First-principles data

## α-quartz silicon dioxide, K–B complex (K_i–B_Si), charge +1, spin 1/2, about C1 symmetry, nucleus: Si with 4 O at 1.59 to 1.65 Å, 1.65 Å from the atom with the most spin
hybrid DFT (HSE06) results
N↑ − N↓ in the atom's Voronoi cell: -0.006 electrons
s contribution to the site's PAW-sphere spin magnetisation: -0.004 electrons
p-orbital spin population in the atom's PAW sphere: -0.009 electrons
Nd↑ − Nd↓ in the atom's PAW sphere: 0.001 electrons

## In-Ga-Zn oxide (amorphous, 2:1:2 metal atomic ratio), In atom (bonded to 5 O and 1 H; to 6 O without the defect; 1.97 Å from the defect) at an O vacancy holding one H (charge +1; as H on metal; the missing O was bonded to 2 In and 1 Zn; nearest metals In at 2.0 Å, Zn at 2.1 Å, In at 2.1 Å, Zn at 2.9 Å and Ga at 3.6 Å)
DFT (r2SCAN) results
remark: not checked against measurements; a learned potential made the glass; without the cell's charged background, about 0.2 eV higher per unit of positive charge; with the core hole its sign may differ
initial-state In 1s core-level shift (CLS) from the mean In binding energy in the defect-free film: 0.17 eV
initial-state In 1s core-level shift (CLS) from the same atom's binding energy in the pristine structure: 0.74 eV

## the gas-phase protolysis Mo(CH3O)Cl3 + CH3OH → Mo(CH3O)2Cl2 + HCl
ωB97M-V//ωB97X-D3(BJ) results
remark: this method missed its lab check on transition metals' reaction enthalpies
H(products) − H(reactants) at 298 K: 10.0 kJ/mol
Gibbs free energy of the products relative to the reactants at 100 °C and 1 bar: 18.7 kJ/mol
Gibbs free energy of the products relative to the reactants at 200 °C and 1 bar: 21.1 kJ/mol
Gibbs free energy of the products relative to the reactants at 300 °C and 1 bar: 23.5 kJ/mol
Gibbs free energy of the products relative to the reactants at 400 °C and 1 bar: 25.9 kJ/mol

## clean (110) surface of molybdenum, one impact of a neutral 50 eV Ar atom, incident angle 55° (0° = normal), undeflected path 1.28 Å from one Mo and 1.59 Å from a second, both in the top layer, sample at 0 K, depths referenced to the topmost host atom, negative outward
r²SCAN molecular dynamics results
remark: one trajectory, not a mean
projectile depth at 26 fs: -1.96 Å
projectile depth at 30.4 fs: -1.62 Å
projectile depth at 33.3 fs: -1.48 Å
projectile depth at 44.8 fs: -1.46 Å
projectile depth at 63.6 fs: -2.11 Å
projectile depth at 86.5 fs: -3.29 Å

## amorphous Ga-Zn oxide (Ga:Zn = 1:2), Zn atom (bonded to 5 O; 2.71 Å from the defect) at interstitial H (charge +1; as a hydroxyl; nearest metals Zn at 2.3 Å, Zn at 2.4 Å, Ga at 2.6 Å, Zn at 2.7 Å and Zn at 3.1 Å)
DFT (r2SCAN) results
remark: such values missed their lab check; a learned potential made the glass; includes a lasting rearrangement of the glass; the sign means little, as η is near 1
⁶⁷Zn C_Q: 8.0 MHz
asymmetry parameter η of the electric field gradient tensor: 0.92

## amorphous indium-zinc oxide (2:1 In:Zn), O atom (bonded to 3 In and 1 Zn at 1.93 to 2.28 Å), melt-quench model no. 5, without defects
DFT (r2SCAN) results
remark: such values missed their lab check; a learned potential made the glass
nuclear quadrupole coupling constant C_Q of ¹⁷O: 1.60 MHz
asymmetry parameter η of the electric field gradient tensor: 0.82

## monoclinic HfO2 [P21/c], S on O's site next to a vacancy of O, charge -2, on the O site with 3 Hf at 2.04 to 2.14 Å, atom: Hf with 5 O at 2.08 to 2.24 Å and 1 S at 2.41 Å, 2.1 Å from the defect
PBEsol ΔSCF on r²SCAN geometries results
remark: such values missed their lab check, which had only other elements; the frozen core may make Hf's shifts 10 to 20% too large; less sure, as charge may have moved towards the hole
ΔEB(Hf 4f) relative to the perfect crystal: -1.80 eV

## vacant O site with nitrogen introduced, located close to where amorphous Al2O3 meets the (001) face of bixbyite In2O3, 5.2 Å into the a-Al2O3 from interface 1
TASK results
remark: one site in one model; shallow levels aren't counted; the passivant doesn't stay bonded at the defect; the defect moves or rebonds away from this site; includes a wider rearrangement of the stack; a more oxidized form may be more stable; its depth differs with its charge
most stable charge state for EF at the bixbyite In2O3 VBM: 5 e

## AlH2* → AlH* + H* over the clean Al-terminated D023-ZrAl3(110) surface
optB88-vdW//rev-vdW-DF2 results
remark: this method puts whole depositions too far uphill
reaction energy for separately adsorbed reactants and products: 0.05 eV

## cubic Y2O3 [Ia-3], Ti on Y's site, on the Y site with 6 O neighbours at a mean 2.28 Å, net spin 1 μB at charge +2 and 0 μB at charge +1, in a metastable form at charge +1
DFT (r2SCAN) results
remark: one charge would lose its carrier to a band; such values missed their lab check
effective mode energy in charge state +2, one-dimensional +2/+1 configuration coordinate: 22 meV
Franck–Condon relaxation energy in charge state +1 after a vertical transition from charge state +2: 1.08 eV
Huang–Rhys factor in charge state +1, starting from the geometry of charge state +2: 31
effective mode energy in charge state +1, one-dimensional +2/+1 configuration coordinate: 29 meV
photoluminescence linewidth at 0 K for recombination of a conduction-band electron with the defect in charge state +2: 0.49 eV

## N3 Ta4 [I4/mmm], substitutional Cd impurity at the N site (Cd_N), vacancy-ordered rock-salt structure, lowest-energy inequivalent site
optB86b-vdW on r²SCAN geometries results
remark: not checked against measurements
heat of solution of cadmium (references: bulk Cd, N2): 9.87 eV

## gaseous Ti(NH2)4, name: tetraamidotitanium
binary-encounter-Bethe (BEB) theory on G0W0 levels//ωB97X-D3(BJ) results
remark: not checked against measurements
peak total electron-impact ionisation cross-section: 16.3 Å²
incident electron energy at maximum ionization cross section: 76 eV

## bare Ir(111) substrate, ordered monolayer of the carboxylic acid C3H6O2 (R-COOH → RCOO* + ½ H2, R = ethyl), coverage 5.24 molecules nm⁻², 1 per surface cell
rev-vdW-DF2 results
remark: not checked against measurements
substrate workfunction (WF) before SAM deposition: 5.79 eV

## wz-GaN:Zn,Hf with 8.33% Zn and 8.33% Hf as percentages of all cation sites, +2% biaxially strained (0001) film, disorder represented by a single Ga40Zn4Hf4N48 SQS, concerted polarization flip through the flat-layered hexagonal structure
DFT (PBEsol) results
remark: the same calculation in r2SCAN+rVV10 missed its lab check; real films switch at far lower fields
Ec,int from the path's maximum slope, forward direction: 28.4 MV/cm
Ec (intrinsic, max. path slope, backward): 28.4 MV/cm

## amorphous indium-gallium oxide (2:1 In:Ga), O atom (bonded to 3 In and 1 Ga; 3.23 Å from the defect) at interstitial H (charge +1; as a hydroxyl; nearest metals In at 2.5 Å, In at 2.6 Å, Ga at 2.6 Å, In at 3.0 Å and In at 3.3 Å)
HSE06 on r²SCAN geometries results
remark: such values missed their lab check; a learned potential made the glass
nuclear quadrupole coupling constant C_Q of ¹⁷O: 2.08 MHz

## Bi3 Sb1 Te6 [R-3m], Na interstitial defect (Na_i), atomically ordered alloy
r²SCAN+rVV10 results
Q_Bader(Na), q = +1: 0.82 e

## a free-standing (100) film of 6 cation layers cut from polar orthorhombic (Pca21) HfO2, polar axis c, 1×2 cell, bare, doped with 1 Ce for Hf per 51 Å² cell, dopants in the middle layers
r²SCAN+rVV10 results
remark: not checked against measurements; the k-mesh can miss a band edge
IE (higher-E_vac face): 7.67 eV
IP (surface with the lower vacuum level): 7.56 eV
electron affinity referenced to the higher of the slab's two vacuum levels: 5.75 eV
depth of the conduction band minimum below the lower of the two surface vacuum levels: 5.65 eV
calculated band gap Eg (counting any surface states): 1.92 eV

## diamond-cubic Ge [Fd-3m], interstitial Mn, at the measured lattice, charge +2, spin 5/2, about Td symmetry, nucleus: Ge with 4 Ge at 2.44 to 2.45 Å, 4.71 Å from the atom with the most spin, mean of 12 alike
DD-PBE0 on HSE06 geometries results
N↑ − N↓ in the atom's Voronoi cell: 0.008 electrons

## fluorite calcium fluoride, Sn interstitial migration, path: the lowest for long-range travel, charge 0
DFT (PBEsol) results
remark: depends on the cell's size; a rival form or path lies close; not checked against measurements
minimum eigenvalue of ΔPij = Pij(saddle) − ⟨Pij(ground state)⟩, averaged over orientations, P being the elastic dipole tensor (positive for expansion): -6.0 eV
middle eigenvalue of ΔP = P_saddle − ⟨P_ground state⟩, with ⟨ ⟩ the average over orientations (positive for lattice expansion): 0.2 eV
max. principal value of the migration dipole tensor, transition state minus orientational average of the ground state (> 0 for expansion): 14.5 eV

## luzonite Ga3AlAs4 [P-43m], Cu interstitial defect (Cu_i), atomically ordered alloy
DFT (r2SCAN) results
remark: the guest may have taken a host atom's site
nearest-neighbour Cu–As distance, charge state -1: 2.30 Å

## Au(111) slab, initially bare, with F surface coverage of 1.1 atoms per square nanometre, removal of one surface atom as AuF(g), in-plane supercell area: 0.87 nm2
RPBE//r²SCAN+rVV10 results
remark: not checked against measurements; an upper bound
ΔE_removal at the most favorable site found, with any ligands drawn from the surface: 2.34 eV

## amorphous In-Ga oxide (In:Ga = 1:2), Ga atom (bonded to 4 O; 3.68 Å from the defect) at an O vacancy with one H 3.4 Å away (charge +1; as H on metal; the missing O was bonded to 1 In and 3 Ga; the metals nearest to the vacant site are Ga at 1.8 Å, Ga at 2.0 Å, Ga at 2.2 Å, In at 2.7 Å and Ga at 3.3 Å)
HSE06 on r²SCAN geometries results
remark: such values missed their lab check; a learned potential made the glass
nuclear quadrupole coupling constant C_Q of ⁷¹Ga: -17.5 MHz

## clean AlN(10-10), ordered monolayer of the thiol C11H25NS (R-SH → RS* + H*, R = 11-aminoundecyl, H* on a surface anion), coverage 3.24 molecules nm⁻², 1 per surface cell
optB88-vdW on rev-vdW-DF2 geometries results
remark: not checked against measurements
grafting energy per molecule from the vapour onto the ungrafted surface (favourable when negative): -4.34 eV

## trivalent carbon defect bonded to three silicon atoms near the interface of SiO2 on the polar faces of 4H-SiC, 0.8 Å into the 4H-SiC from interface 2, the C face, (000-1), of 4H-SiC against SiO2, total charge +1, reaction: among the atoms of C-H + H on an anion, a step that breaks O-H and forms C-H
hybrid DFT (HSE06) results
remark: one path at one site in one model; the reactants have a lower arrangement; this method missed its lab check
IS energy w.r.t. neutral DB + H2(g) + h⁺ at E_VBM(4H-SiC): -2.95 eV

## pre-reactive complex for the protonolysis reaction Nb(OH)3Cl2 + H2O → Nb(OH)4Cl + HCl in the gas phase, singlet spin state
ωB97M-V//ωB97X-D3(BJ) results
remark: not checked against measurements
H_rel (298 K, separated reactants as zero): -59.8 kJ/mol

## gas-phase formation of SnH2(CH3)2 and CH4 from SnH(CH3)3 and H2 by protonolysis
ωB97X-D3(BJ) results
ΔS‡ (298 K, 1 bar, singlet path, vs. separated reactants): -115.7 J/(mol K)
zero-point energy of the singlet transition state relative to the separated reactants: 6.5 kJ/mol

## gallium(III) nitride, P–Li complex (P_N–Li_Ga), charge -1, spin 1/2, about C3v symmetry, nucleus: N with 3 Ga at 1.89 to 1.90 Å and 1 Li at 1.96 Å, 3.1 Å from the atom with the most spin, mean of 3 alike
hybrid DFT (HSE06) results
¹⁴N principal hyperfine coupling constant (smallest in magnitude): 7.74 MHz
¹⁴N A-tensor eigenvalue of intermediate magnitude: 7.77 MHz
A(¹⁴N) principal value (largest in magnitude): 20.8 MHz
core-polarization contribution to the ¹⁴N isotropic hyperfine coupling constant: -4.22 MHz

## In-Ga-Zn oxide (amorphous, 10:1:1 metal atomic ratio), O atom (bonded to 3 In; 2.74 Å from the defect) at an O vacancy (charge +2; the missing O was bonded to 4 In; nearest metals In at 2.1 Å, In at 2.4 Å, In at 2.4 Å, In at 2.7 Å and In at 3.6 Å)
LAK on r²SCAN geometries results
remark: such values missed their lab check; a learned potential made the glass
nuclear quadrupole coupling constant C_Q of ¹⁷O: 3.68 MHz

## amorphous Ga-Zn oxide (Ga:Zn = 1:1), O atom (bonded to 1 Ga and 3 Zn; 2.75 Å from the defect) at an O vacancy with one H 2.2 Å away (charge -1; as H on metal; the missing O was bonded to 1 Ga and 3 Zn; the metals nearest to the vacant site are Ga at 1.5 Å, Zn at 1.7 Å, Zn at 1.8 Å, Zn at 2.0 Å and Ga at 3.3 Å)
DFT (r2SCAN) results
remark: not checked against measurements; a learned potential made the glass; metals trap two of the electrons; without the cell's charged background, about 0.2 eV higher per unit of positive charge; with the core hole its sign may differ
initial-state O 1s core-level shift (CLS) from the mean O binding energy in the defect-free film: 0.42 eV
initial-state O 1s core-level shift (CLS) from the same atom's binding energy in the pristine structure: -0.04 eV

## CH3CH2I* dissociation to CH2CH2I* and H* on the Ru(0001) surface at a Cp precoverage of 1.9 nm⁻², periodic surface cell of 1.59 square nanometres
harmonic transition-state theory on r²SCAN+rVV10//rev-vdW-DF2 results
remark: the same calculation in rev-vdW-DF2 missed its lab check on clean surfaces' barriers; the saddle is mainly another motion than the bond's breaking; may be too fast, as any rise to the separated fragments isn't counted; a reactant or product has no intact minimum; further bonds break past the saddle
log10 kf(200 °C) in s⁻¹: 12.1
log10 kf(300 °C) in s⁻¹: 12.3
log10 kf(400 °C) in s⁻¹: 12.4

## amorphous In-Zn oxide (In:Zn = 1:5), O atom (bonded to 2 In and 2 Zn; 3.76 Å from the defect) at interstitial H (charge -1; as a hydroxyl; nearest metals Zn at 2.3 Å, Zn at 2.3 Å, Zn at 2.6 Å, In at 2.6 Å and In at 2.6 Å)
DFT (r2SCAN) results
remark: such values missed their lab check; a learned potential made the glass; metals trap two of the electrons, and in HSE06 such forms are almost never as stable as charge +1
nuclear quadrupole coupling constant C_Q of ¹⁷O: 1.47 MHz
asymmetry parameter η of the electric field gradient tensor: 0.51

## GaAlAs2 (P-4m2) with Be on 6.25% of the Al sites (6.8×10²⁰ cm⁻³), ordered alloy, periodic array of neutral dopants, at the undoped r2SCAN lattice, no spin-orbit coupling
DFT (r2SCAN) results
remark: the same calculation in HSE06 missed its lab check
calculated band gap change of the undoped host at the same hole concentration in a jellium background: 0.013 eV
optical gap widening in a charged cell of the undoped host with as many holes and a uniform negative background: 0.275 eV
hole optical effective mass (undoped host, same hole concentration, jellium background): 0.486 m0
unscreened plasma energy of the undoped host at the same hole concentration with a jellium background: 1.39 eV